Computed values

Task: estimate the ωB97X-D3(BJ) result for the gas-phase reaction MoCp2 + HOSiH2OSiH2OH → MoH(OSiH2OSiH2OH)Cp2 (second reactant: a molecular model of a pair of neighbouring silanols; surface modeled: silica).
Answer: Hirshfeld partial charge on Mo in the reaction product 0.51 e

Q: What does ωB97X-D3(BJ) give for the gas-phase reaction MoOCl4 + cyclo[OSiH2OSiH2] → MoO(OSiH2OSiH2Cl)Cl3 (second reactant: a molecular model of a siloxane ring of two Si; surface modeled: silica) (remark: the new group bends back onto the metal, which a surface may not allow)?
A: The Hirshfeld partial charge on Mo in the reaction product is 0.86 e and the q_Hirshfeld(Si) at the reaction site in the product is 0.43 e.

Q: What does ωB97X-D3(BJ) give for the homogeneous gas reaction MoOCl4 + SiF2 → MoO(SiClF2)Cl3 (bond insertion)?
A: The Hirshfeld partial charge on Mo in the reaction product is 0.70 e and the Hirshfeld partial charge on Si in the reaction product is 0.34 e.

Task: estimate the ωB97X-D3(BJ) result for the addition channel of the gas-phase MoO2Br2 + BCl3 reaction leading to MoO(BCl2O)Br2Cl.
Answer: Hirshfeld partial charge on Mo in the reaction product 0.83 e and Hirshfeld partial charge on B in the reaction product 0.20 e

Task: estimate the ωB97X-D3(BJ) result for the gas-phase addition MoO2Br2 + SiH4 → Mo(SiH3O)(OH)Br2.
Answer: Hirshfeld partial charge on Mo in the reaction product 0.72 e and Hirshfeld partial charge on Si in the reaction product 0.38 e

Q: What does ωB97X-D3(BJ) give for the gas-phase addition Mo((CH3)3CN)2(N(CH3)2)2 + NH3 → Mo((CH3)3CNH)((CH3)3CN)(N(CH3)2)2(NH2)?
A: The Hirshfeld partial charge on Mo in the reaction product is 0.81 e.

Task: estimate the ωB97X-D3(BJ) result for the gas-phase oxidative addition MoCp2 + HI → MoHCp2I.
Answer: Hirshfeld partial charge on Mo in the reaction product 0.39 e

Task: estimate the ωB97X-D3(BJ) result for the gas-phase reaction MoOF4 + SiF(OSiH3)3 → Mo(OSi(OSiH3)3)F5 (second reactant: a molecular model of a fluoride; surface modeled: silica).
Answer: Hirshfeld partial charge on Mo in the reaction product 1.11 e and q_Hirshfeld(Si) at the reaction site in the product 0.63 e